formula & symmetry & method & cell volume per atom [A^3/atom] \\
\hline
KCN & Pmmn & BEEF-vdW & 24.1 \\